Calculated properties

Calculations on Al2GaInBAs5 [Cm] with HSE06 yield a ΔE_f of -0.33 eV per atom.
Calculations on Ti2ZrNbO8 [P422] with MN15 (remark: doubtful) yield a calculated band gap of 3.70 eV.
Calculations on HfPd2Se6 [C2/m] (-1% biaxial strain in the (010) plane) with rVV10 yield a volume of 23.5 Å³ per atom.
With rev-vdW-DF2, we obtain for CuAu I (+1.6% [110] uniaxial strain, lateral dimensions fixed) (remark: doubtful) a ⟨v_F⟩ of 9.148 10⁵ m/s.
With r²SCAN, we obtain for SnCaS2 [Fd-3m] a volume of 24.3 Å³ per atom.
With HSE06, we obtain for an isolated sheet of ordered Hf0.75Ti0.25S2 (at the lattice parameters of Hf3TiSe8) a calculated band gap of 1.83 eV.
With rMS-RPBEl, we obtain for PbSnFe [Ima2] (alternating spin-up and spin-down (110) planes) a magnetic moment per atom of 0.00 μB per atom.
With PBEsol+DMFT, we obtain for InCo6Fe5 [Immm] a maximum long-time d-shell magnetic moment in the paramagnetic phase of 2.443 Bohr magnetons and a max. instantaneous d moment of 2.688 Bohr magnetons.
With r²SCAN, we obtain for ordered RhIn0.2Al0.8 [P4/mmm] a volume of 13.9 Å³ per atom.
With PBEsol+U+D4, we obtain for PuNa2Cl6 [C2/m] (remark: doubtful) a hole effective mass m_h* harmonically averaged over directions of 2.020 m₀.
With LDA, we obtain for ZnPb3S2Se2 [P3m1] a m_e* of 0.48 m₀.
Calculations on Ni6Ru4Co3Fe [Pm] with r2SCAN+rVV10 yield a volume of 11.7 Å³ per atom.
With vdW-DF-cx, we obtain for FeMnRb2C6N6 [Fm-3m] (at the lattice parameters of Cs2MnFeC6N6) (remark: doubtful: a control may not isolate what it is meant to, or may not be quite as described) a D(E) averaged from about 0.4 eV below to about 0.4 eV above E_F of 0.264 states/eV per atom, a spin polarisation of the electronic states near the Fermi level of -96.99 % and a maximum atom-resolved spin moment of 0.930 Bohr magnetons.
With PBEsol, we obtain for FeLaSi3 [I4mm] a ΔE_f of -0.67 eV per atom.
Calculations on SmKSe2 [R-3m] (under uniaxial strain of +1% in the [11-20] direction) with r²SCAN yield a D(E) averaged from about 0.2 eV below to about 0.2 eV above E_F of 0.664 states/eV per atom, a ⟨v_F⟩ of 0.916 10⁵ m/s, a spin polarisation of the electronic states near the Fermi level of 99.97 % and a maximum atom-resolved spin moment of 5.020 Bohr magnetons.
With r2SCAN+rVV10, we obtain for GaPt2Pd4La2 [C2/m] a D(E) averaged from about 0.2 eV below to about 0.2 eV above E_F of 0.371 states/eV per atom.